Crystal  System  Method  Remark  (+5/+4) charge transition level above the VBM of amorphous InGaZnO$_4$ [eV]
near-interface N_O plus F in an a-SiO$_2$/a-InGaZnO$_4$ stack  within non-crystalline InGaZnO$_4$, 1.3 Å from interface no. 1  TASK  one site in one model; one charge is only metastable; includes a wider rearrangement of the stack; an unsure charge correction; its depth differs with its charge; the same calculation in HSE06 missed its lab check  -1.64